Calculations on Sr2Ni9Ga (space group Cmmm) with r²SCAN yield a mean Bader charge (Sr) of 1.29 e, a mean Bader charge (Ni) of -0.29 e and a mean Bader charge (Ga) of 0.05 e. With r²SCAN, we obtain for Cs3Zn2PaO6 (space group P-3m1) a mean Bader charge (Cs) of 0.83 e, a mean Bader charge (Zn) of 1.18 e, a mean Bader charge (Pa) of 2.95 e and a mean Bader charge (O) of -1.30 e. Calculations on Na4 Pu1 Se8 Y3 (space group R-3m) with r2SCAN+rVV10 yield a mean Bader charge (Na) of 0.86 e, a mean Bader charge (Y) of 1.97 e, a mean Bader charge (Pu) of 1.73 e and a mean Bader charge (Se) of -1.38 e. With r²SCAN, we obtain for Ni1 Sn1 Yb1 (space group Pnma) a mean Bader charge (Yb) of 1.36 e, a mean Bader charge (Ni) of -0.80 e and a mean Bader charge (Sn) of -0.56 e. With r²SCAN, we obtain for Mg2 Ni1 Pd2 Sc5 (space group P4/mbm) a mean Bader charge (Sc) of 1.33 e, a mean Bader charge (Mg) of 0.63 e, a mean Bader charge (Ni) of -2.59 e and a mean Bader charge (Pd) of -2.65 e. Calculations on Al1 U1 (space group Pmma) with r²SCAN yield a mean Bader charge (U) of 0.03 e and a mean Bader charge (Al) of -0.03 e. With r²SCAN, we obtain for Na1 O7 P2 Sc1 (space group P2_1/c) a mean Bader charge (Na) of 0.91 e, a mean Bader charge (Sc) of 2.23 e, a mean Bader charge (P) of 3.89 e and a mean Bader charge (O) of -1.56 e. Calculations on C8H12CdN8O4 (space group P2_1/c) with r2SCAN+rVV10 yield a mean Bader charge (Cd) of 1.39 e, a mean Bader charge (C) of 0.25 e, a mean Bader charge (O) of -1.25 e, a mean Bader charge (N) of -0.46 e and a mean Bader charge (H) of 0.45 e. With r²SCAN, we obtain for Co1 Fe1 Nb1 Ti1 (space group F-43m) a mean Bader charge (Ti) of 1.32 e, a mean Bader charge (Nb) of 0.77 e, a mean Bader charge (Fe) of -1.05 e and a mean Bader charge (Co) of -1.04 e. With r²SCAN, we obtain for Ga1 S9 Sb1 Y4 (space group Aea2) a mean Bader charge (Y) of 2.05 e, a mean Bader charge (Ga) of 1.34 e, a mean Bader charge (Sb) of 1.23 e and a mean Bader charge (S) of -1.20 e. Calculations on C1 Fe2 Ni1 Sc1 (space group P4/mmm) with r²SCAN yield a mean Bader charge (Sc) of 1.52 e, a mean Bader charge (Fe) of 0.07 e, a mean Bader charge (Ni) of -0.25 e and a mean Bader charge (C) of -1.41 e. With r²SCAN, we obtain for Mg3 Y1 Zn8 (space group P3m1) a mean Bader charge (Y) of 1.48 e, a mean Bader charge (Mg) of 1.53 e and a mean Bader charge (Zn) of -0.76 e. With r²SCAN, we obtain for MnCu4In (space group P63mc) a mean Bader charge (Mn) of 0.75 e, a mean Bader charge (Cu) of -0.26 e and a mean Bader charge (In) of 0.29 e. Calculations on In4 Ir1 Zn1 (space group I4/mcm) with r²SCAN yield a mean Bader charge (Ir) of -1.34 e, a mean Bader charge (Zn) of 0.21 e and a mean Bader charge (In) of 0.28 e. Calculations on Ag6 F12 V1 (space group R-3) with r²SCAN yield a mean Bader charge (Ag) of 0.94 e, a mean Bader charge (V) of 2.49 e and a mean Bader charge (F) of -0.68 e. With r2SCAN+U, we obtain for Cr2 Mn3 O24 P6 Sb1 (space group P1) a mean Bader charge (Mn) of 1.74 e, a mean Bader charge (Cr) of 2.00 e, a mean Bader charge (Sb) of 3.22 e, a mean Bader charge (P) of 3.88 e and a mean Bader charge (O) of -1.49 e. Calculations on Hf6CoAl2 (space group P-62m) with r²SCAN yield a mean Bader charge (Hf) of 0.82 e, a mean Bader charge (Co) of -2.20 e and a mean Bader charge (Al) of -1.36 e. With r²SCAN, we obtain for P4 Rh4 Sc3 (space group Immm) a mean Bader charge (Sc) of 1.62 e, a mean Bader charge (Rh) of -0.45 e and a mean Bader charge (P) of -0.77 e. With r²SCAN, we obtain for Bi2 Cl1 O4 Sm1 (space group P4/mmm) a mean Bader charge (Sm) of 2.25 e, a mean Bader charge (Bi) of 1.89 e, a mean Bader charge (O) of -1.31 e and a mean Bader charge (Cl) of -0.78 e. Calculations on Hf2 Zn3 Zr3 (space group Immm) with r²SCAN yield a mean Bader charge (Hf) of 0.15 e, a mean Bader charge (Zr) of 1.04 e and a mean Bader charge (Zn) of -1.14 e. With r²SCAN, we obtain for Ba1 Ga1 In1 (space group P-6m2) a mean Bader charge (Ba) of 1.26 e, a mean Bader charge (In) of -0.58 e and a mean Bader charge (Ga) of -0.68 e. With r²SCAN, we obtain for Au3 Sn2 (space group Fdd2) a mean Bader charge (Au) of -0.50 e and a mean Bader charge (Sn) of 0.75 e. Calculations on TiRu4Si3 (space group Pmmm) with r²SCAN yield a mean Bader charge (Ti) of 1.46 e, a mean Bader charge (Ru) of -0.85 e and a mean Bader charge (Si) of 0.64 e. With r²SCAN, we obtain for BaCoP (space group P21/c) a mean Bader charge (Ba) of 1.24 e, a mean Bader charge (Co) of -0.09 e and a mean Bader charge (P) of -1.15 e.